{"compound": "Ge(111) with a monolayer of Cl (one on each outermost Ge atom)", "system": "etch step (*Ge)3GeCl + H2O(g) → (*Ge)3Ge(OH) + HCl(g) (H2O replacing Cl), simulation box with 1.25 nm² in-plane area", "method": "transition-state theory on rev-vdW-DF2//r2SCAN+rVV10", "remark": "r2SCAN+rVV10 missed its lab check on barriers", "log10 of the reaction rate per free site in s⁻¹ from the gas phase at 1 Torr and 25 °C": -8.8, "log10 of the reaction rate per free site in s⁻¹ from the gas phase at 1 Torr and 250 °C": -4.4, "log10 of the reaction rate per free site in s⁻¹ from the gas phase at 1 Torr and 600 °C": -2.0, "log10 of the rate constant in s⁻¹ for reaction from the adsorbed state at 25 °C": -2.3}